DFT results

According to B3LYP-D4/C-PCM, the second transition state for cleavage of the Si–N bond in the SiCN cluster model Si(CH3)(OH)2-NHSiH3 by OH⁻ in water (3 further explicit waters, etchant at 1 mol/L, associative path; at this point: Si-N breaks and H transfer) has a Si–N(leaving group) distance of 1.980 Å and a magnitude of the imaginary wavenumber of 1087 cm⁻¹.
At the ωB97X-D3(BJ) level, the transition state of the gas-phase reaction Si(CH3)2(N(CH3)2)2 + Si(OH)(NH2)3 → Si(CH3)2(N(CH3)2)(OSi(NH2)3) + HN(CH3)2 (singlet path; second reactant: a molecular model of a silanol on nitride; surface modeled: silicon nitride) shows a length of the breaking Si–N bond of 1.90 Å, a Si–N Mayer BO (bond being broken) of 0.73, a length of the breaking H–O bond of 1.56 Å, a H–O Mayer BO (bond being broken) of 0.18, a r(Si–O) for the bond being formed of 2.35 Å and a Si–O Mayer bond order (forming bond) of 0.30.
According to B3LYP-D4/C-PCM, the ninth transition state in the aqueous cleavage of the Si-N bond of Si(NH2)2(OH)-N(SiH3)2 (a cluster model of silicon nitride) by water (helped by H3PO4) (3 further explicit waters, etchant at 1 mol/L, associative path; at this point: Si-N breaks) has a Si–N(leaving group) distance of 2.877 Å and a magnitude of the imaginary wavenumber of 38 cm⁻¹.
According to B3LYP-D4/C-PCM, the second transition state in the aqueous cleavage of the Si-N bond of Si(CH3)(NH2)2-NHSiH3 (a cluster model of SiCN) by water (helped by H3PO4) (3 further explicit waters, etchant at 1 mol/L, associative path; at this point: 2 H transfers) has a Si–N(leaving group) distance of 1.748 Å and a magnitude of the imaginary wavenumber of 955 cm⁻¹.
According to B3LYP-D4/C-PCM, the third transition state for H2SO4-assisted hydrolysis of the Si–N bond in the silicon nitride cluster model Si(NHSiH3)3-NH2 in aqueous solution (3 further explicit waters, etchant at 1 mol/L, its parts already together, associative path; at this point: H transfer) has a Si–N(leaving group) distance of 2.018 Å and a magnitude of the imaginary wavenumber of 772 cm⁻¹.
According to B3LYP-D4/C-PCM, the first transition state in the aqueous cleavage of the Si-N bond of Si(NH2)3-NHSiH3 (a cluster model of silicon nitride) by F⁻ with NH4⁺ (3 further explicit waters, etchant at 1 mol/L, its parts already together, associative path; at this point: Si-F forms) has a Si–N(leaving group) distance of 1.734 Å, a magnitude of the imaginary wavenumber of 133 cm⁻¹, a bond-forming Si–F distance of 2.351 Å and a bond angle between the attacking and departing groups of 79 degrees.
According to B3LYP-D4/C-PCM, the first intermediate in the aqueous cleavage of the Si-N bond of Si(NHSiH3)(OSiH3)(OH)-NHSiH3 (a cluster model of silicon oxynitride) by water (helped by H3PO4) (3 further explicit waters, etchant at 1 mol/L, associative path; at this point: adduct) has a Si–N(leaving group) distance of 2.005 Å.
At the B3LYP-D4/C-PCM level, the first transition state in the aqueous cleavage of the Si-N bond of Si(OSiH3)(NH2)2-NHSiH3 (a cluster model of silicon oxynitride) by H3PO4 (3 further explicit waters, etchant at 1 mol/L, associative path; at this point: Si-O forms) shows a Si–N(leaving group) distance of 1.700 Å, a magnitude of the imaginary wavenumber of 56 cm⁻¹, a bond-forming Si–O distance of 2.429 Å and a bond angle between the attacking and departing groups of 77 degrees.